Simulation summary

InAl4As3Sb2 (Imm2), (010) surface, 4.2 Å film; HSE12s; theoretical band gap: 1.96 eV
orthorhombic NaLiCuAs (No. 40); GGA-PBEsol; ΔEf: -0.37 eV/atom
monoclinic VSi2O6 (No. 15); r²SCAN; cell volume per atom: 11.4 Å^3/atom
tetragonal ordered Mg0.2Cd0.8S0.6Te0.4 (No. 119); DFT-LDA (remark: doubtful: it includes the strain energy of another functional's geometry); ΔEf: -0.60 eV/atom
monoclinic In3BiSe(100) (No. 11), film thickness 13.0 Å; HLE17 (remark: doubtful); work function: 5.24 eV
cubic platinum (No. 225); WC; near-Fermi-level density of states (DOS, window half-width ≈ 0.4 eV): 1.537 states/eV per atom
monoclinic HfH2S2 (No. 12); rev-vdW-DF2; theoretical band gap: 1.22 eV
tetragonal V4FeGe3(101) (No. 140), film thickness 8.5 Å; MACE-MPA-0 (machine-learned potential); E_surf: 1.66 J m-2
tetragonal CaRhSb2 (No. 129); r²SCAN+rVV10 (remark: doubtful); near-Fermi-level density of states (DOS, window half-width ≈ 0.2 eV): 0.686 states/eV per atom
Ni3Fe (P4/nmm); r²SCAN+rVV10 (remark: doubtful: it includes the strain energy of another functional's geometry); ΔEf: -0.02 eV/atom
LiNbO3-type lithium metatantalate, Si on the O site, 1-in-24 replacement; HSE; cell parameter a: 5.216 Å; length of lattice vector c: 13.94 Å; lattice volume change on a per-atom basis: 4.088 %
LaTaO4 (P2/c); r²SCAN; ΔEf: -3.56 eV/atom
Fe3Co4NiB4 (Cmm2), neutral Ni-on-Co antisite (next to 4 B, 3 Co, 5 Fe and 3 Ni), 36-atom cell, from the pure elements; PET-OMat-S (machine-learned potential); E_f: 0.09 eV
tetragonal MgScPd6 (No. 123); vdW-DF3-opt1; near-Fermi-level density of states (DOS, window half-width ≈ 0.4 eV): 0.826 states/eV per atom
monoclinic strontium tellurate(001) (No. 15), film thickness 6.2 Å; HSE03; theoretical minimum direct band gap: 2.584 eV
Al5AsTeSe3 (Imm2); GGA-PBEsol; ΔEf: -0.39 eV/atom